First-principles data

With DFT-r2SCAN, we obtain for SrMgPt [P-62m] an average Bader charge of Sr of 1.30 e, an average Bader charge of Mg of 1.34 e and an average Bader charge of Pt of -2.64 e.

With r²SCAN+U, we obtain for CeGdAl2O6 [Imm2] an average Bader charge of Ce of 2.13 e, an average Bader charge of Gd of 2.16 e, an average Bader charge of Al of 2.59 e and an average Bader charge of O of -1.58 e.

With DFT-r2SCAN, we obtain for Ca2Pd3GaGe4 [P-4m2] an average Bader charge of Ca of 1.43 e, an average Bader charge of Pd of -0.80 e, an average Bader charge of Ga of 0.18 e and an average Bader charge of Ge of -0.16 e.

Calculations on BaCa2In6O12 [P-6] with DFT-r2SCAN yield an average Bader charge of Ba of 1.56 e, an average Bader charge of Ca of 1.58 e, an average Bader charge of In of 1.91 e and an average Bader charge of O of -1.35 e.